Task: estimate the SevenNet-0 (machine-learned potential) result for a nanosheet of Cr₃Se₄ (+1% uniaxial strain along the shortest lattice vector).
Answer: strain-induced change in total energy 0.419 meV per atom and σ2D (uniaxial, tensile positive) 0.805 N/m

Task: estimate the PBEsol result for Li2MgPb in P63/mmc (+2.4% biaxial strain in the (10-10) plane, other dimensions held).
Answer: strain-induced change in total energy 4.589 meV per atom and average in-plane stress (tensile positive) 1.432 GPa

Q: What does MACE-MPA-0+D3(BJ) (machine-learned potential) give for Mg₃Zn₄O₇ in Imm2 (+0.75% shear, axes [010] and [100])?
A: The strain-induced change in total energy is 0.044 meV per atom and the τ_shear is 0.157 GPa.

Task: estimate the r2SCAN result for AlN in Fm-3m (-1.6% biaxial strain in the (111) plane).
Answer: strain-induced change in total energy 10.86 meV per atom and average in-plane stress (tensile positive) -13.30 GPa

Task: estimate the PBEsol result for 3R-CuAlO₂ (-1.6% (0001) biaxial strain).
Answer: strain-induced change in total energy 6.073 meV per atom and average in-plane stress (tensile positive) -5.973 GPa

Task: estimate the MACE-MPA-0 (machine-learned potential) result for HfWTi2O8 in Cm (+4.5% uniaxial strain along [010]).
Answer: strain-induced change in total energy 13.90 meV per atom and σ_uniaxial (tensile > 0) 7.215 GPa

Q: What does SevenNet-l3i5 (machine-learned potential) give for Pd3Ni3Mn2N2 in P4mm (-0.8% uniaxial strain along [001])?
A: The strain-induced change in total energy is 0.446 meV per atom and the σ_uniaxial (tensile > 0) is -1.601 GPa.

Q: What does PET-OMat-S (machine-learned potential) give for Co3Ni2Si10 in Immm (+2.4% uniaxial strain along [100], other dimensions held)?
A: The strain-induced change in total energy is 5.003 meV per atom and the σ_uniaxial (tensile > 0) is 4.993 GPa.

Task: estimate the PET-MAD-S 1.6 (machine-learned potential) result for Ge3SiO8 in R-3 (-1% biaxial strain in the (10-10) plane).
Answer: strain-induced change in total energy 3.192 meV per atom and average in-plane stress (tensile positive) -6.308 GPa

Q: What does GFN1-xTB (tight binding) give for Ga₆N₅P in Cm (+3% (001) biaxial strain)?
A: The strain-induced change in total energy is 12.03 meV per atom and the average in-plane stress (tensile positive) is 4.251 GPa.

Q: What does MACE-MPA-0 (machine-learned potential) give for NiAs-type MoN in P63/mmc (+1% uniaxial strain along [0001], other dimensions held)?
A: The strain-induced change in total energy is 1.425 meV per atom and the σ_uniaxial (tensile > 0) is 4.461 GPa.

Q: What does EAM (force field) give for bcc Fe in Im-3m (-1% biaxial strain in the (001) plane)?
A: The strain-induced change in total energy is 1.518 meV per atom and the average in-plane stress (tensile positive) is -2.048 GPa.

Task: estimate the Stillinger-Weber (force field) result for Zn₅SeTe₄ in Imm2 (+1.5% (001) biaxial strain).
Answer: strain-induced change in total energy 3.151 meV per atom and average in-plane stress (tensile positive) 1.219 GPa

Task: estimate the PBE result for AlNbO₄ in Imm2 (+3% equibiaxial strain in (001), other strain components zero).
Answer: strain-induced change in total energy 24.23 meV per atom and average in-plane stress (tensile positive) 7.249 GPa

Q: What does PET-OMat-S (machine-learned potential) give for hexagonal close-packed Li (+3.6% shear, axes [11-20] and [1-100])?
A: The strain-induced change in total energy is 0.082 meV per atom and the τ_shear is 0.044 GPa.

Q: What does rigid-ion Morse (force field) give for Mg₄ZrSnO₈ in P2/m (+1.5% (001) biaxial strain)?
A: The strain-induced change in total energy is 3.426 meV per atom and the average in-plane stress (tensile positive) is 3.048 GPa.

Q: What does MEAM (force field) give for Co₂Pd in P-3m1 ([0001] axis strained uniaxially by -1.5%)?
A: The strain-induced change in total energy is 2.689 meV per atom and the σ_uniaxial (tensile > 0) is -4.578 GPa.

Task: estimate the PBEsol result for Mn₃SnC in Pm-3m (+2.4% equibiaxial strain in (111), other strain components zero) (remark: doubtful).
Answer: strain-induced change in total energy 20.78 meV per atom

Task: estimate the PBE result for a nanosheet of MoSe₂ (isotropic in-plane strain of -1.5%).
Answer: strain-induced change in total energy 6.672 meV per atom and average in-plane stress (tensile positive) -2.074 N/m

Q: What does PBEsol give for HfTiO4 in P21 (+1.6% biaxial strain in the (001) plane)?
A: The strain-induced change in total energy is 6.406 meV per atom and the average in-plane stress (tensile positive) is 6.238 GPa.

Task: estimate the PBE+D3(BJ) result for MgCu₂Se₂ in P-4m2 ([100] axis strained uniaxially by -0.5%).
Answer: strain-induced change in total energy 0.115 meV per atom and σ_uniaxial (tensile > 0) -0.350 GPa

Q: What does PBEsol give for α-quartz SiO₂ (-1.5% (0001) biaxial strain)?
A: The strain-induced change in total energy is 1.960 meV per atom and the average in-plane stress (tensile positive) is -1.242 GPa.

Task: estimate the PBE result for CsAuSe in Cmcm (+2.4% uniaxial strain along [100]).
Answer: strain-induced change in total energy 1.755 meV per atom and σ_uniaxial (tensile > 0) 0.591 GPa

Task: estimate the SevenNet-0 (machine-learned potential) result for GaAlN₂ in P3m1 ([1-100] axis strained uniaxially by +3.6%).
Answer: strain-induced change in total energy 11.63 meV per atom and σ_uniaxial (tensile > 0) 9.383 GPa

Q: What does SevenNet-0 (machine-learned potential) give for Zr₅C₂N₃ in C2/m ([100] axis strained uniaxially by -0.75%)?
A: The strain-induced change in total energy is 0.713 meV per atom and the σ_uniaxial (tensile > 0) is -2.401 GPa.

Task: estimate the PW91 result for HfTi₃O₈ in Cm (-1.5% equibiaxial strain in (100), other strain components zero).
Answer: strain-induced change in total energy 7.288 meV per atom and average in-plane stress (tensile positive) -6.295 GPa

Task: estimate the PET-OMat-S (machine-learned potential) result for α-LiGaO₂ ([0001] axis strained uniaxially by -1.5%).
Answer: strain-induced change in total energy 1.410 meV per atom and σ_uniaxial (tensile > 0) -3.232 GPa

Q: What does GFN1-xTB (tight binding) give for Ga₅AlP₆ in Cm ([010] axis strained uniaxially by -1%)?
A: The strain-induced change in total energy is 0.714 meV per atom and the σ_uniaxial (tensile > 0) is -1.045 GPa.

Task: estimate the PBEsol result for Mg₃ZnSe₄ in R-3m (+6.75% shear, axes [0001] and [1-100]).
Answer: strain-induced change in total energy 11.85 meV per atom and τ_shear 2.859 GPa

Task: estimate the PET-OMat-S (machine-learned potential) result for Cu₂NiSn in Cmcm (+1% (001) biaxial strain).
Answer: strain-induced change in total energy 1.386 meV per atom and average in-plane stress (tensile positive) 1.556 GPa

Task: estimate the bond-order (force field) result for CdZnTe₂ in R3m ([11-20] axis strained uniaxially by -1%).
Answer: strain-induced change in total energy 0.291 meV per atom and σ_uniaxial (tensile > 0) -0.378 GPa

Task: estimate the PBE result for Ag2ZnSiSe4 in I-4 (+2% uniaxial strain along [100], other dimensions held).
Answer: strain-induced change in total energy 2.012 meV per atom and σ_uniaxial (tensile > 0) 1.349 GPa